Calculated properties

- F-43m BAs host with carbon incorporated at 1.56% of the boron lattice positions (5.7×10²⁰ cm⁻³), periodic charge-neutral doping, pristine r2SCAN lattice constants, SOC not included: HSE06 on r2SCAN geometries (remark: not checked against measurements) ΔE of the lowest split CBM level (doped minus undoped) -0.129 eV, CB-edge spectral weight in the lowest split level 67 %, change in energy on doping of the second-lowest level arising from the conduction band edge splitting 0.003 eV, spectral weight of the first excited sublevel of the split conduction band minimum (CBM) 24 %, ΔE on doping (3rd-lowest sublevel of the split CB edge) 0.521 eV, spectral weight of the third-lowest split conduction-band-edge level 8 %
- low-density non-crystalline InGaZnO4 (mass density 4.75 g/cm³), O atom (neighbours In at 2.08 Å (which has 5 O), In at 2.16 Å (6 O), In at 2.17 Å (5 O)), defect-free quenched configuration #5, spectral broadening 1 eV, measured ZnO peak used as the energy calibration standard: r2SCAN with a full core hole (remark: not checked against measurements; a learned potential made the glass) O K-edge absorption intensity at the top of peak 1 of 3 (as a cross section) 0.96 Mb, X-ray absorption cross-section σ at the 2nd of 3 O K-edge peaks 0.52 Mb, σ_peak (O K-edge XAS, peak 3 of 3) 0.68 Mb
- alpha-Al2O3, carbon-gallium pair (CAl–GaAl), charge 0, spin 1/2, about C1 symmetry, nucleus: Al with 6 O at 1.75 to 2.17 Å, 3.15 Å from the atom with the most spin, mean of 2 alike: r2SCAN on HSE06 geometries (remark: this charge is never the stable one; the isotropic part lacks core polarization) isotropic component of the aluminum-27 hyperfine interaction 15.3 MHz, b(²⁷Al) = (A∥ − A_iso)/2 1.41 MHz
- Pt at the coincidence interface of Cu(111) with Si-terminated 3C-SiC(111), substituting for Cu 1.0 Å from the interface plane, one solute atom per 0.72 nm², matched at 13:9 surface cells, rotated by 13.9°, SiC strained by -1.4% and -1.4%: r2SCAN (remark: not checked against measurements; an idealized interface, with no sites tried inside the SiC) ΔE_seg (bulk Cu substitutional reference, negative = exothermic segregation) -0.24 eV
- polar orthorhombic (Pca21) Hf0.5Zr0.5O2 with Sr on 6.25% of the cation sites and compensating vacancies on 3.12% of the O sites, (111) film at 0% biaxial strain, one quasi-random Hf15Zr15Sr2O62 cell, lowest unconstrained path found for polarization reversal in 32 formula units: HSE06 on r2SCAN+rVV10 geometries (remark: not checked against measurements) ΔEsw (switching barrier) 34.5 meV per formula unit
- cubic diamond (C), germanium-carbon pair (Ge_{C}–C_{i}), charge -1, Cs symmetry, atom: the defect's C, with 3 C as neighbours: r2SCAN (remark: the defect has a further local mode, which wasn't calculated) largest principal self-force constant with all other atoms frozen 96.0 eV/Å², self-force constant along the middle principal axis with the rest of the lattice frozen 75.2 eV/Å², smallest eigenvalue of the on-site force-constant matrix with all other atoms held fixed 14.4 eV/Å²
- supported Re_3 cluster on bare AlN(10-10), unreacted on the surface: r2SCAN+rVV10 (remark: this method missed its lab check) energy of the heaped or upright form relative to the flat-lying form 0.58 eV
- one Sb atom on a free-standing GaS monolayer missing one S atom from its upper face: RPBE on r2SCAN+rVV10 geometries (remark: not checked against measurements; may not be converged) out-of-plane migration barrier through the layer, starting at the deepest site 3.17 eV
- rutile O2Ti, titanium-site molybdenum (MoTi), charge +1, spin 1/2, about Cs symmetry, nucleus: Ti with 6 O at 1.93 to 2.01 Å, 3.61 Å from the atom with the most spin, mean of 2 alike: r2SCAN on HSE06 geometries (remark: its structure isn't quite that of the measured centre) spin-up minus spin-down electron count in the atom's Voronoi cell 0.016 electrons
- Al7BN8 [Cm, no. 8], boron-site cerium (CeB), ordered alloy: G₀W₀@r2SCAN + r2SCAN relaxation energies (remark: less sure for a partly filled d or f shell; the host's gap may be too narrow; a doubtful quasiparticle; not converged with the cell's size; not checked against measurements) (0/+1) CTL above the VBM 2.54 eV
- V2N [P-31m], Ta migration by the interstitial mechanism: r2SCAN (remark: not checked against measurements; a lower path may be missing) migration energy in the (001) plane 1.81 eV, upper bound on the 3D migration barrier 2.74 eV, dissolution energy of Ta at the rate-limiting saddle point (reference: bulk tantalum) 7.47 eV, direct interstitial hopping barrier (no intermediate substitutional configuration) 2.59 eV
- the reaction Rh(cod)* + O* → Rh(cyclo[CCH2CH2CHCHCH2CH2CH])* + OH* on Rh(100), cod: 1,5-cyclooctadiene: r2SCAN+rVV10//rev-vdW-DF2 (remark: this method puts whole depositions too far uphill) energy change of the surface reaction, each species adsorbed on its own -0.35 eV
- hexagonal La2O3 [P-3m1], Bi on La's site, net spin 1 μB at charge -1 and 0 μB at charge -2: DD-r2SCAN (remark: one charge is never the lowest (negative U); the same atoms are lower as another defect; the host also self-traps holes; such values missed their lab check) vertical emission energy for radiative capture of a hole by the defect in charge state -2 3.05 eV, E_abs for hole photoemission to the valence band from q = -1 (vertical) 5.47 eV
- monoclinic O2Zr [P21/c, no. 14], carbon-lanthanum pair (CO–LaZr), charge 0, at a 4-fold site of O, C1 symmetry, local vibrational mode: the highest of 2, mainly a stretch of O-C: PBEsol at r2SCAN's lattice (remark: its lab check passed, but had no case like this) harmonic frequency 1063 cm⁻¹
- V_O + H near the interface of a-HfO2 on a-SiO2, 2.7 Å from interface 1 on the amorphous HfO2 side: HSE06 (remark: one site in one model; shallow levels aren't counted; the passivant doesn't stay bonded at the defect; a nearby site is lower; a lower state of another sort isn't counted; includes a wider rearrangement of the stack) stable defect charge at EF − EV = 0, with EV that of a-HfO2 3 e, thermodynamically stable charge state for EF at the a-HfO2 CBM -1 e
- intermediate of the gas-phase silylation Pt(CH3)2(cod) + Si2Cl6 → Pt(SiCl3)(CH3)(cod) + SiCl3CH3, singlet, whose only reacting bonds are the old Pt-C and the new Pt-Si; cod: 1,5-cyclooctadiene: PW6B95-D3(BJ)//ωB97X-D3(BJ) (remark: not checked against measurements) H − H(separated reactants) at 298 K -82.1 kJ mol⁻¹
- PF3-precovered Ru(0001) (2.9 PF3 per nm²) with adsorbed HI, lateral cell area: 1.02 nm²: rev-vdW-DF2 (remark: this method missed its lab check on clean surfaces) binding energy to the surface (negative if bound) -1.02 eV
- slab model of the cubic HfO2 (111) surface (Fm-3m, free-standing, 5 cation layers), adsorbate density 4 H2O/44 Å² on each face: r2SCAN+rVV10 (remark: not checked against measurements; the film left that phase as it relaxed, and what it became depends on the search) mean cation q_Bader (cation layer 1 from the surface, two-face average) 2.67 e, mean cation q_Bader (cation layer 2 from the surface, two-face average) 2.67 e, mean cation q_Bader (cation layer 3 from the surface, two-face average) 2.67 e
- gaseous AsFCl, name: chlorofluoroarsenic: G0W0@ωB97X-D3(BJ)//ωB97X-D3(BJ) (remark: not checked against measurements) EB of occupied level 1 (numbered from the HOMO, degenerate levels grouped) 9.1 eV, EB of occupied level 2 (numbered from the HOMO, degenerate levels grouped) 12.2 eV, EB of occupied level 3 (numbered from the HOMO, degenerate levels grouped) 12.4 eV, EB of occupied level 4 (numbered from the HOMO, degenerate levels grouped) 12.7 eV, EB of occupied level 5 (numbered from the HOMO, degenerate levels grouped) 13.0 eV, EB of occupied level 6 (numbered from the HOMO, degenerate levels grouped) 15.3 eV
- MoCl5/θ-TaN(0001), bare Ta termination, coverage 1.12 per nm², reacted: split into MoCl2 (on Ta) and 3 × Cl (on Ta), 3 Mo-Cl bonds opened: vdW-DF2 (remark: the surface is metastable, as it has a lower form) closest bonding distance of adsorbate Mo to surface Ta 2.60 Å
- amorphous Ga-Zn oxide (Ga:Zn = 1:1), O atom (of a hydroxyl; neighbours Ga at 1.89 Å (which has 4 O), Ga at 2.15 Å (5 O); H at 0.999 Å; 1.0 Å from the defect) at interstitial H (charge +1; as a hydroxyl; nearest metals Ga at 2.4 Å, Zn at 2.6 Å, Zn at 2.6 Å, Ga at 2.6 Å and Zn at 2.7 Å): LAK with a full core hole on r2SCAN geometries (remark: such values missed their lab check; a learned potential made the glass) O K-edge onset energy relative to that of the same atom in the defect-free cell 1.59 eV, centre-of-gravity shift of the O K-edge absorption spectrum with respect to the same atom in the defect-free cell 1.10 eV
- Cr/Ag(111) (single adatom, B step, triangular microfacet): transition-state theory on RPBE with r2SCAN+rVV10's prefactor (remark: the same calculation in r2SCAN+rVV10 missed its lab check on barriers; the prefactor is assumed, and may be tenfold off; only a scale, as the barrier is under 3 kT) step-down rate per path via exchange with a step-edge atom at 250 °C 1.6e+11 s⁻¹, step-down rate per path via exchange with a step-edge atom at 400 °C 2.6e+11 s⁻¹
- S-substituted tetragonal ZrO2 (P42/nmc) with S on 1.56% of the anion sites, unstrained Zr32O63S supercell: HSE06 (remark: not checked against measurements; the tetragonal cell is distorted, and is tetragonal only on average) theoretical VBM–CBM gap (counting any defect levels) 4.77 eV
- beta-N4Si3, boron-magnesium pair (BSi–MgSi), charge 0, spin 1/2, about C1 symmetry, nucleus: Mg with 4 N at 1.90 to 2.06 Å, part of the defect, 2.06 Å from the atom with the most spin: HSE06 (remark: the isotropic part lacks core polarization) principal value of A(²⁵Mg) with the lowest magnitude 0.95 MHz, ²⁵Mg A-tensor eigenvalue ranked second by absolute value 2.69 MHz, ²⁵Mg HFC principal component Aii (largest in magnitude) 2.80 MHz
- amorphous indium-zinc oxide (1:2 In:Zn), In atom (with a share of the trapped electrons; neighbours O at 2.11, 2.16, 2.24 and 2.26 Å; nearest metal In at 2.98 Å; 3.97 Å from the defect) at interstitial H (charge -1; as a hydroxyl; nearest metals Zn at 2.7 Å, In at 2.7 Å, Zn at 2.8 Å, Zn at 3.1 Å and Zn at 3.1 Å): r2SCAN (remark: not checked against measurements; a learned potential made the glass; it may ionize in a larger cell; metals trap two of the electrons, and in HSE06 such forms are almost never as stable as charge +1; includes a lasting rearrangement of the glass; without the cell's charged background, about 0.2 eV higher per unit of positive charge; with the core hole its sign may differ) In 1s XPS binding energy shift (initial-state approximation) referenced to the mean of all In sites in the defect-free film 0.12 eV, In 1s binding energy shift in the initial-state approximation, relative to the same atom without the defect 0.16 eV
- Al3Ru2 [I4/mmm, no. 139], free-standing wire, 0.47 nm across and running along [100],, 4 atoms per unit cell, composition Al2Ru2, T = 300 K, transport along the wire axis: PBEsol on rescaled r2SCAN geometries (remark: not checked against measurements; functionals differ widely on its moments) ballistic conductance at -0.2 eV relative to the Fermi level 3.17 G₀, ballistic conductance at -0.1 eV relative to the Fermi level 3.41 G₀, ballistic conductance at +0.1 eV relative to the Fermi level 3.42 G₀, ballistic conductance at +0.2 eV relative to the Fermi level 2.99 G₀
- gas-phase dissociative ionization e⁻ + NbCl4(NEtMe) → NbCl3(NEtMe)⁺ + Cl + 2 e⁻: PBE0-D3(BJ)//ωB97X-D3(BJ) (remark: not checked against measurements) 0 K thermochemical threshold energy 9.94 eV
- wurtzite GaN with Cr on 25% of the cation sites, stress-free, one quasi-random Ga36Cr12N48 cell: r2SCAN+rVV10 (remark: an electronic state is unsure) volume per cation site 22.75 Å³, c/a 1.616, mean wurtzite internal parameter u 0.3785, total magnetic moment of the cell (spin only, ferromagnetic initialization) 36 Bohr magnetons
- interstitial O near the interfaces of the HfO2/SiO2 stack on Si(001), 2.0 Å into the amorphous SiO2 from interface 2, the first interface of SiO2 with HfO2, bonded to 1 Hf + 1 Si at charge -2, Fermi level at the VBM of Si, against O2 molecules: r2SCAN (remark: one site in one model; not checked against measurements) E^f (q = -2) -2.70 eV
- dissociation of adsorbed cyclo[CH2CH2CH2CH2CHCH] into cyclo[CH2CH2CH2CHCHCH]* and H* on Si/Ti-terminated Ti5Si3(0001): optB88-vdW//rev-vdW-DF2 (remark: the same calculation in rev-vdW-DF2 missed its lab check; the program warned about an electronic state) forward activation barrier from the adsorbed reactant 0.61 eV, transition-state level on the energy profile, with the gas-phase reactant as zero -1.16 eV
- AsGa, carbon-gallium pair (CAs–GaAs), most favourable atomic arrangement for each defect charge: HSEsol (remark: the spin is unsure) Ω_rel for q = +1 with EF at the valence-band maximum -15.7 Å³, relaxation volume for q = +1, EF at the CBM 1.9 Å³, lower bound over defect orientations of the formation energy change per unit tensile biaxial strain in the (001) plane, charge +1, Fermi level at VBM 51 meV/%, largest (most positive) strain derivative of the formation energy among defect orientations, (001) biaxial tension, charge state +1, Fermi level at the valence band maximum 102 meV/%, minimum ∂E_form/∂ε over orientations, uniaxial tension along [110] with lateral relaxation, charge state +1, Fermi level at Ev -24 meV/%, maximum strain derivative of the defect formation energy over orientations, uniaxial tension along [110], charge state +1, Fermi level at the VBM 74 meV/%
- W solute at the Cu(111)∥BLG coincidence-lattice interface, 1 solute atom/0.66 nm², supercell matching 12:13 surface cells, rotation θ = 16.1°, ε(graphene) = -1.5%, -1.5%: RPBE+D4 (remark: the same calculation in r2SCAN missed its lab check; an idealized interface, with no sites tried inside the graphene) change in Griffith work of interfacial separation per solute atom (Rice-Wang, negative if embrittling), solute on the copper fracture surface 0.05 eV